Computed values

At the r²SCAN level, Co$_{2}$GaV in P4/mmm, No. 123 shows a density of states N(E) averaged over approximately E$_{F}$ ± 0.2 eV of 0.602 states/eV per atom, a mean magnitude of the group velocity on the Fermi surface of 2.346 10⁵ m/s, a spin polarization ratio near the Fermi energy of 93.89 % and a highest spin moment of any atom of 0.984 μB.
According to WC, HfPt8 in I4/mmm has a density of states N(E) averaged over approximately E$_{F}$ ± 0.2 eV of 0.929 states/eV per atom.
At the GGA-PBEsol level, SnZrScN in P6$_{3}$mc, No. 186 shows a density of states N(E) averaged over approximately E$_{F}$ ± 0.2 eV of 0.401 states/eV per atom, a shear modulus (VRH average) of 81.90 GPa, a Young's modulus (Voigt–Reuss–Hill average) of 204.1 GPa, a single-crystal elastic constant C11 of 233.4 GPa, a single-crystal elastic constant C12 of 67.15 GPa and a single-crystal elastic constant C13 of 92.51 GPa.
At the GGA-PBEsol level, Ga$_{3}$Y in Pm-3m, No. 221 (in the YAl$_{3}$ lattice) shows a density of states N(E) averaged over approximately E$_{F}$ ± 0.2 eV of 0.401 states/eV per atom and a mean magnitude of the group velocity on the Fermi surface of 7.724 10⁵ m/s.
According to r²SCAN, ReGe in P213 has a density of states N(E) averaged over approximately E$_{F}$ ± 0.2 eV of 0.680 states/eV per atom.
According to vdW-DF-cx, IrMo$_{2}$Si$_{3}$ in P4/mmm, No. 123 (+3% (110) biaxial strain, out-of-plane dimension fixed) has a density of states N(E) averaged over approximately E$_{F}$ ± 0.2 eV of 0.705 states/eV per atom, a strain energy of 36.63 meV atom⁻¹ and a half-trace of the in-plane stress tensor (compression negative) of 13.12 GPa.
According to HISS, half-Heusler NbCoSb (remark: doubtful: the cells may be in different spin or electronic states, so their differences needn't come from the stated change) has a density of states N(E) averaged over approximately E$_{F}$ ± 0.2 eV of 0.613 states/eV per atom and a mean magnitude of the group velocity on the Fermi surface of 4.432 10⁵ m/s.
According to mBEEF, GaCuLa$_{2}$ in Pmm2, No. 25 has a density of states N(E) averaged over approximately E$_{F}$ ± 0.2 eV of 0.697 states/eV per atom and a mean magnitude of the group velocity on the Fermi surface of 3.186 10⁵ m/s.
According to optB86b-vdW, In$_{2}$ZnHf in P4/mmm, No. 123 has a density of states N(E) averaged over approximately E$_{F}$ ± 0.2 eV of 0.347 states/eV per atom.
At the HSE06 level, CaY4 in I4/m shows a density of states N(E) averaged over approximately E$_{F}$ ± 0.2 eV of 1.566 states/eV per atom.
At the r²SCAN level, LaNi2Ga in R-3m shows a density of states N(E) averaged over approximately E$_{F}$ ± 0.2 eV of 0.709 states/eV per atom and a mean magnitude of the group velocity on the Fermi surface of 4.065 10⁵ m/s.
At the r2SCAN+D3(BJ) level, Cu2PbCl6 in R3 shows a density of states N(E) averaged over approximately E$_{F}$ ± 0.2 eV of 0.520 states/eV per atom.
According to HSE12+SOC, MoYC$_{2}$ in P6$_{3}$/mmc, No. 194 has a density of states N(E) averaged over approximately E$_{F}$ ± 0.2 eV of 0.323 states/eV per atom.
According to LAK, Ag$_{3}$Au in P6$_{3}$/mmc, No. 194 has a density of states N(E) averaged over approximately E$_{F}$ ± 0.2 eV of 0.267 states/eV per atom.
According to optB88-vdW, Zn$_{2}$PdBa in R-3m, No. 166 (+3.6% (0001) biaxial strain, out-of-plane dimension fixed) has a density of states N(E) averaged over approximately E$_{F}$ ± 0.2 eV of 0.561 states/eV per atom, a mean magnitude of the group velocity on the Fermi surface of 5.263 10⁵ m/s, a strain energy of 27.22 meV atom⁻¹ and a half-trace of the in-plane stress tensor (compression negative) of 4.741 GPa.
At the optB88-vdW level, WNb$_{3}$B$_{4}$ in Cm, No. 8 shows a density of states N(E) averaged over approximately E$_{F}$ ± 0.2 eV of 0.295 states/eV per atom.
According to AM05+SOC, V3WGa2C2 in P3m1 has a density of states N(E) averaged over approximately E$_{F}$ ± 0.2 eV of 0.566 states/eV per atom.
According to MS1, GeCdSn2SbAs3 in Cm has a density of states N(E) averaged over approximately E$_{F}$ ± 0.2 eV of 0.223 states/eV per atom.
At the r2SCAN+SOC level, BaCuSn3 in I4mm (+1% biaxial strain in the (100) plane, other dimensions held) shows a density of states N(E) averaged over approximately E$_{F}$ ± 0.2 eV of 0.247 states/eV per atom.
At the AM05 level, ScZrN in P-6m2 shows a density of states N(E) averaged over approximately E$_{F}$ ± 0.2 eV of 0.368 states/eV per atom.
According to HSE06, rhenium in Pm-3n, No. 223 has a density of states N(E) averaged over approximately E$_{F}$ ± 0.2 eV of 0.841 states/eV per atom.
According to rSCAN, CoNiAl2 in P4/mmm (on the lattice of CoNiZn2) has a density of states N(E) averaged over approximately E$_{F}$ ± 0.2 eV of 0.248 states/eV per atom, a mean magnitude of the group velocity on the Fermi surface of 8.050 10⁵ m/s, a spin polarization ratio near the Fermi energy of 33.05 % and a highest spin moment of any atom of 0.953 μB.
According to SCAN, Al$_{3}$Rh$_{2}$Ta in P4/mmm, No. 123 has a density of states N(E) averaged over approximately E$_{F}$ ± 0.2 eV of 0.326 states/eV per atom.
At the HSE06 level, Nb2RuAg in P4/mmm shows a density of states N(E) averaged over approximately E$_{F}$ ± 0.2 eV of 0.646 states/eV per atom, a mean magnitude of the group velocity on the Fermi surface of 5.752 10⁵ m/s, a shear modulus (VRH average) of 77.47 GPa, a Young's modulus (Voigt–Reuss–Hill average) of 207.0 GPa, a single-crystal elastic constant C11 of 254.3 GPa and a single-crystal elastic constant C12 of 199.2 GPa.